Within HSE06 trap levels in a Markov noise model with charge-sheet steps, three-coordinate N adjacent to Nb in the HfO$_{2}$ layer of a HfO$_{2}$ (2 nm)/SiO$_{2}$ (1.17 nm) gate stack with an interface dipole of +0.2 V is found to have a log10 RTS noise [µV] of 1.94.